Sr₃CaSe₈ (P2) ([001] axis strained uniaxially by +0.8%) was studied in GGA-PBEsol, where its elastic strain energy equals 0.135 meV per atom and its uniaxial stress (+ tensile, − compressive) equals 0.198 GPa.
BaZrN₂ (P4/nmm) was studied in GGA-PBEsol (remark: doubtful), where its average ε∞ equals 7.955 and its n_avg (long-wavelength limit, mean over directions) equals 2.821.
Ta₅NbAs₂P₄ (P1) was studied in PET-MAD-S 1.6 (machine-learned potential), where its volume per atom equals 16 Å³/atom.
Within HSE, B₂CTe (I4̄2d) is found to have a computed E_gap of 0.9 eV.